Calculated properties

When the aqueous cleavage of the Si-O bond of Si(SiH3)3-OH (a cluster model of silicon) by acid hydrolysis with H3O⁺ (3 further explicit waters, etchant at 1 mol/L, associative path) is calculated with r²SCAN-D4/SMD//B3LYP-D4 (remark: this method missed its lab check; no saddle was found, so a constrained structure stands in for it; probably too high, as the hydronium must stay beside the bond), the ΔG_TS2 relative to the free reactants (Si-O breaking, T = 25 °C) is 81.0 kJ mol⁻¹.

We ran a mean-field microkinetic model on rev-vdW-DF2 (worse than guessing on published processes) on deposition of iridium on Ir(111) by thermal ALD cycles of cyclopentadienyl(1,5-cyclooctadiene)iridium/O2/H2 (doses: 10 Pa for 2 s then 100 Pa for 10 s then 100 Pa for 10 s, with 5 s purges, cod: 1,5-cyclooctadiene) (remark: this model missed its lab check; the model has no sink for the precursor's carbon, so any that stays limits growth; rests on which adsorbates are assumed to crowd each other; the precursor may go on decomposing, so the real window may end far lower; the film may be impure) and found that its minimum ALD-window substrate temperature (50–400 °C scanned) is 300 °C.

We ran HSE06 ΔSCF on an O atom (bonded to 3 Al at 1.77 to 1.86 Å; 3.3 Å from the defect's centre; 2.4 Å into the amorphous Al2O3 from the interface) at an O vacancy with added 2 H (charge +2; 0.9 Å into the amorphous InGa3Zn2O8 from the interface) in a stack of a-Al2O3 on a-InGa3Zn2O8 (remark: atoms' shifts narrowly missed their lab check; one small model of the interface; includes a wider rearrangement of the stack) and found that its ΔBE(O 1s) vs. the interior mean of defect-free amorphous Al2O3 is 1.38 eV.

We ran r²SCAN on r²SCAN+rVV10 geometries on a surface N atom (bonded to H and Si, and to Si of the adsorbate; accepting an H bond from N, donating an H bond to N; level with the adsorbate-free surface's top heavy atom) beside the adsorbed product of the step N-SiH(NMe2)2* + H → N-SiH(NMe2)(NMeCH2)* + H2 (earlier: SiH(NMe2)3 binds at N-H and loses NMe2 as HNMe2) on β-Si3N4(0001) with 6.0 NH2 and 6.0 NH per nm² (coverage 0.67 per nm²) (remark: the product may have lower forms) and found that its ground-state Bader charge of N is -2.02 e and its QTAIM charge of N in the presence of the core hole, including the hole's charge is -1.60 e.